DFT results

The Crᵢ defect in molybdenite (molybdenum(IV) sulfide) (P6₃/mmc, No. 194) was studied in r2SCAN+rVV10 with HSE06 band edges (remark: a lower state may be missing; less sure for a partly filled d or f shell; a charge may not be stable), where its (2+/+) CTL above the VBM equals 0.20 eV and its (2+/+) CTL below the CBM equals 1.28 eV. Within DD-r2SCAN, the Ga(Si)–Hᵢ center in alpha-quartz silicon dioxide (overall spin moment 1 μB when the defect charge is +1, 0 μB when it is 0) is found to have a (+/0) CTL above the VBM of 1.93 eV and a (+/0) CTL below the CBM of 8.65 eV. Within DD-RSH-CAM, the As(N) defect in sinoite (disilicon dinitride oxide) (remark: the carriers may be the host's own; a charge may not be stable; the host's gap may be too wide) is found to have a (3+/2+) CTL above the VBM of 0.57 eV and a (3+/2+) CTL below the CBM of 7.54 eV. Within DD-RSH-CAM, the Y(Si) defect in zircon-type ZrSiO₄ (remark: the carriers may be the host's own; a charge may not be stable; this method missed its lab check) is found to have a (3+/2+) CTL above the VBM of 1.09 eV and a (3+/2+) CTL below the CBM of 6.89 eV. Ba on Al's site in zinc-blende AlAs (F-43m) was studied in r2SCAN with HSE06 band edges (remark: not converged with the cell's size; this method missed its lab check), where its (+/0) CTL above the VBM equals 0.68 eV and its (+/0) CTL below the CBM equals 1.41 eV. Hg on C's site in C (Fd-3m) (net spin 2 μB at charge 0 and 1 μB at charge -1) was studied in r²SCAN (remark: the spin is unsure; this method missed its lab check), where its (0/-) CTL above the VBM equals 2.34 eV and its (0/-) CTL below the CBM equals 2.02 eV. Within HSE, the Hg(Zr) defect in monoclinic zirconium oxide (net spin moment: 0 μB for charge 0, 1 μB for charge -1, metastable defect configuration for charge -1) (remark: one charge is never the lowest (negative U)) is found to have a (0/-) CTL above the VBM of 4.03 eV and a (0/-) CTL below the CBM of 1.26 eV. Within DD-r2SCAN, the C(O) defect in ferroelectric orthorhombic hafnium dioxide (energetically preferred configuration in each charge state) (remark: not checked against measurements) is found to have a (+/-) CTL above the VBM of 3.44 eV, a pressure dependence of the (+1/-1) level above E_V, d(E_T − E_V)/dP of 6 meV/GPa and a d[E_C − ε(+1/-1)]/dP of 6 meV/GPa. Ta on Y's site in YAG (Y3Al5O12) (Ia-3d) was studied in DD-RSH-CAM (remark: spin-orbit coupling matters here, and is left out; less sure for a partly filled d or f shell; the carriers may be the host's own; a charge may not be stable; the host's gap may be too wide), where its (0/-) CTL above the VBM equals 7.45 eV and its (0/-) CTL below the CBM equals 0.64 eV. The Sn(Al) defect in ordered Sc₀.₁₂₅Al₀.₈₇₅N (Cm, No. 8) (ordered alloy, Wyckoff position 2a, coordinated by 4 N at an average distance of 1.91 Å) was studied in r2SCAN with HSE06 band edges (remark: a charge may not be stable; the host's gap may be too narrow; this method missed its lab check), where its (+/0) CTL above the VBM equals 4.16 eV, its (+/0) CTL below the CBM equals 1.19 eV, its (0/-) CTL above the VBM equals 4.21 eV, its (0/-) CTL below the CBM equals 1.13 eV, its (-/2-) CTL above the VBM equals 5.20 eV and its (-/2-) CTL below the CBM equals 0.14 eV. The Znᵢ defect in tellurantimony (antimony tritelluride) was studied in DD-RSH-CAM + a hydrogenic model with r2SCAN's band mass (remark: an unsure finite-size correction; a lower state may be missing; spin-orbit coupling matters here, and is left out; this method missed its lab check), where its (2+/+) CTL above the VBM equals 0.28 eV, its (2+/+) CTL below the CBM equals 0.00 eV, its (+/0) CTL above the VBM equals 0.28 eV and its (+/0) CTL below the CBM equals 0.00 eV. The Gd(Mg) defect in periclase (magnesia) was studied in r2SCAN with HSE06 band edges + a polaron self-interaction correction (remark: the host's gap may be too narrow; this method missed its lab check; 4f levels left out), where its (+/0) CTL above the VBM equals 6.00 eV and its (+/0) CTL below the CBM equals 0.53 eV. Br on Te's site in free-standing monolayer 2H-MoTe2 was studied in rev-vdW-DF2 (remark: a carrier spreads over the cell; such values missed their lab check), where its (+/0) CTL above the VBM equals 0.79 eV, its (+/0) CTL below the CBM equals 0.32 eV and its ε(+1/0) vs. vacuum equals -4.29 eV. The Hᵢ–Hᵢ center in alpha-quartz germanium oxide (P3₁21, No. 152) (energetically preferred configuration in each charge state) was studied in DD-r2SCAN (remark: the pair may not be bound; not checked against measurements), where its (2+/0) CTL above the VBM equals 4.74 eV, its pressure dependence of the (+2/0) level above E_V, d(E_T − E_V)/dP equals 61 meV/GPa and its d[E_C − ε(+2/0)]/dP equals -14 meV/GPa. The Clᵢ defect in α-gallia (R-3c, No. 167) was studied in HSE (remark: a lower state may be missing; the guest may have taken a host atom's site; the host's gap may be too narrow; this method missed its lab check), where its (+/-) CTL above the VBM equals 3.15 eV and its (+/-) CTL below the CBM equals 1.48 eV. Within r²SCAN, a single Ca impurity in hydrogenated a-SiC with 42% H (energetically preferred site of each cell, arithmetic mean over cells) (remark: not checked against measurements; the glass is a bond-switching model; a charge between them is left out, as it didn't stay on the guest) is found to have a (2+/0) CTL above the VBM of 1.00 eV.